(001) facet of monoclinic ZrO$_{2}$ hydroxylated to 7.5 bridging OH sites per nm², band of the bend of OH bonded to two Zr (the highest in wavenumber of 3 such; 2 modes per cell) at the reacting site before the step O-H* + HfCl4 → O-HfCl3* + HCl, cell area 1.1 nm² | GGA-PBEsol (remark: not checked against measurements) | infrared band strength per cell for out-of-plane polarisation: 3.3 km/mol